According to PBEsol, Fe2Ni3Pt4 (Fmm2) has a mean atomic volume of 13 Å^3/atom.
According to HSE06, tetragonal Li₂BeGeSe₄ (#82) has a me* of 0.69 m_e.
At the r2SCAN level, trigonal KNaPH (112̄0) (#156) (thickness t = 7.4 Å) shows a surface energy γ of 0.4 J/m2.
At the r2SCAN+D3(BJ) level, Ca2NH (Fd-3m) shows a formation energy per atom of -1.0 eV/atom.
According to N12, orthorhombic Fe₃Co₃Ni₂ (#69) has a formation energy per atom of 0.0 eV/atom.
At the HSE06 level, hexagonal Zr₅FeSb₃ (#193) shows a density of electronic states g(E) within roughly 0.4 eV on either side of the Fermi level of 0.486 states/eV per atom, a spin polarization around the Fermi energy of 10.03 % and a maximum local spin moment of 2.502 Bohr magnetons.
At the r2SCAN level, CoNiPt2 (P4/mmm) shows a total magnetic moment per atom of 1.0 μB/atom.
According to PET-OMat-S (machine-learned potential), a neutral Mo vacancy in TaMo2CN2 (P-6m2) (24-atom cell, from the pure elements) has a formation energy E_f of 3.1 eV.
At the r2SCAN level, a neutral Ir vacancy in tetragonal Fe₂IrCo₂NiGa₂ (#115) (32-atom cell, μi = μi(pure element)) (remark: doubtful: it includes the strain energy of another functional's geometry) shows a formation energy E_f of 1.7 eV.
At the HSE06 level, hexagonal LaCuO₂ (#194) shows a theoretical largest spacing between adjacent energy levels near the Fermi level of 3.923 eV and a theoretical E_LUMO − E_HOMO of 3.923 eV.
At the HSE06 level, orthorhombic LuGaO₃ (001) (thickness t = 10.3 Å) shows a valence band maximum below the vacuum level of 7.2 eV.
According to r2SCAN+D3(BJ), monoclinic LiZnCl₃ (#12) has a lattice parameter along the a axis of 12.41 Å, a unit-cell edge length b of 3.623 Å and a unit-cell edge length c of 9.876 Å.
According to WC, orthorhombic Y₂Ga₄ScAlN₈ (#38) (remark: doubtful: it includes the strain energy of another functional's geometry) has a formation energy per atom of -0.9 eV/atom.
At the SOGGA level, Ta on the Nb site in orthorhombic Ti₂NbRuAl₄ (#47) (1 out of 4) (remark: doubtful: it includes the strain energy of another functional's geometry) shows a substitution energy E_sub of 0.2 eV.
According to HISS, orthorhombic Nb₃VRh₄In₂ (#38) has an energy of mixing ΔE_mix (reference states: V₂Rh₂In and Nb₂Rh₂In, both in space group I4/mmm) of 18.81 meV per atom.
At the SevenNet-l3i5 (machine-learned potential) level, VCo3Ni3 (P63/m) shows a formation energy per atom of -0.1 eV/atom.